Q: What does rVV10 give for a 2D sheet of W₃Mo₂S₆Se₄ (Cm) (layer count 2) (remark: doubtful)?
A: The conduction-band effective mass is 0.46 mₑ.

Task: estimate the mBEEF result for Ca4LaY3Te7S (P1) (close pair) (remark: doubtful: it includes the strain energy of another functional's geometry).
Answer: E_int of the pair (< 0 for attraction) -0.162 eV